Calculated properties

| compound | space group | case | experiment | theory | remark | result |
|---|---|---|---|---|---|---|
| Ca₈N₄P | F4̄3m, No. 216 | C(N) defect, dopant: C, 6.25% | - | HSE06 | doubtful: the average over energy may be far from the value at the Fermi level itself, and can even change the other way | density of electronic states g(E) within roughly 0.4 eV on either side of the Fermi level 0.201 states/eV per atom |
| GaInMn₂Ni₁₂ | I4/mmm, No. 139 | - | - | optPBE-vdW | doubtful: it includes the strain energy of another functional's geometry | mixing energy relative to MnNi₆Ga and MnNi₆In in the P4/mmm structure 7.386 meV per atom |
| FeTi₂ | I4/mmm, No. 139 | (100) surface plane, film thickness 8.9 Å | - | CHGNet 0.3.0 (machine-learned potential) | - | surface energy per unit area 1.75 J/m2 |
| B20 cobalt monosilicide | P2₁3, No. 198 | Au(Si) defect, 1 in every 16 substituted | - | r2SCAN+rVV10 | - | substitutional energy 3.10 eV |
| M-type terbium orthotantalate | - | (010) surface plane, film thickness 10.9 Å | - | PBEsol | - | surface energy per unit area 1.44 J/m2 |
| N₂Zr₃ | R3̄c, No. 167 | neutral V(Zr) defect, N-rich limit, 30-atom supercell | - | PET-MAD-S 1.6 (machine-learned potential) | - | ΔEf 1.44 eV |
| Ra2YMoO6 | Fm-3m | (110) surface, 11.9 Å film | - | HSE06 | doubtful: it includes the strain energy of another functional's geometry | surface energy per unit area 1.12 J/m2 |
| CdMg₂O₅Zn₂ | R3̄m, No. 166 | neutral Hᵢ defect, 40-atom supercell, referenced to the pure elements | - | LDA | doubtful: it includes the strain energy of another functional's geometry | ΔEf 1.30 eV |
| Cu3Sn | P63/mmc | (11-20) surface, 8.2 Å film | bulk Cu3Sn (phase not stated): band gap 0 eV (a metal, no gap) | LDA | - | theoretical Eg 0.00 eV |
| tetragonal molybdenum digermanide | - | Sn(Ge) defect, 1 in every 18 substituted | - | r²SCAN | - | density of electronic states g(E) within roughly 0.4 eV on either side of the Fermi level 0.204 states/eV per atom |
| HfNbTi2O8 | Pmm2 | neutral O vacancy (site 5 of 8), 24-atom cell, from the pure elements | - | r²SCAN | - | ΔEf 5.81 eV |
| pyrochlore indium pyrosilicate | - | Cd(In) defect, 1 in every 8 substituted | - | DD-RSH-CAM | - | theoretical electronic gap between occupied and empty levels 0.000 eV; total magnetization of the cell 1 μ_B; maximum site-projected spin moment 0.157 μ_B |
| Ir₉PtW₂ | P4/mmm, No. 123 | neutral W(Ir) defect (site 3 of 4), 48-atom supercell | - | HSE06 | - | density of electronic states g(E) within roughly 0.4 eV on either side of the Fermi level 0.466 states/eV per atom |
| AuHoNi₄ | F4̄3m, No. 216 | Lu(Ho) defect, 1 in every 4 substituted | - | vdW-DF-cx+U+SOC | - | density of electronic states g(E) within roughly 0.4 eV on either side of the Fermi level 1.182 states/eV per atom; total magnetization of the cell 11.29 μ_B; maximum site-projected spin moment 3.858 μ_B; magnitude of the largest atomic orbital magnetic moment 3.684 μ_B |
| zinc-blende ZnTe | - | S(Te) defect, dopant: S, 12.5% | - | HSE06 | - | unit-cell parameter a 6.060 Å; average distance from the dopant site to its 4 nearest neighbors 2.449 Å; relative change in mean atomic volume -4.144 % |
| FrGaSSe | P-1 | - | - | r²SCAN | doubtful | effective mass of electrons 0.26 m_e |
| Al₃InN₄ | Pm, No. 6 | neutral V(N) defect (site 3 of 8), 32-atom supercell | - | PBEsol | doubtful: the moment doesn't fit the electron count, so bands are partly filled on this k-mesh | theoretical largest gap near EF 2.024 eV; theoretical electronic gap between occupied and empty levels 0.000 eV |
| AlCaGaZn₂ | Imm2, No. 44 | (100) surface plane, film thickness 6.1 Å | - | MACE-MPA-0 (machine-learned potential) | - | surface energy per unit area 0.89 J/m2 |
| Ga₅N₂P₃ | Imm2, No. 44 | (100) surface plane, film thickness 7.1 Å | - | HSEsol | - | theoretical smallest direct gap 2.356 eV |
| AgPtZr₄ | P4/mmm, No. 123 | neutral Pt(Ag) defect, 24-atom supercell, referenced to the pure elements | - | optB88-vdW | doubtful: it includes the strain energy of another functional's geometry | ΔEf -1.79 eV |
| Co2MoSi3 | R3m | Al substituting for Si (site 1 of 3), 1 in 12 | - | r2SCAN+rVV10 | - | substitutional energy 0.58 eV |
| CuGa₃In | P2₁/m, No. 11 | (010) surface plane, film thickness 7.8 Å | - | r2SCAN+SOC | - | density of electronic states g(E) within roughly 0.2 eV on either side of the Fermi level 0.359 states/eV per atom |
| EuIn₄ | - | (110)-cut slab, thickness ~9 Å, Sn replacing the outermost In atoms | - | HISS | - | vacuum work function 3.89 eV |
| AuS₂Tl | P4/mbm, No. 127 | (100) surface plane, film thickness 7.4 Å | - | r2SCAN+SOC | - | surface energy per unit area 0.16 J/m2 |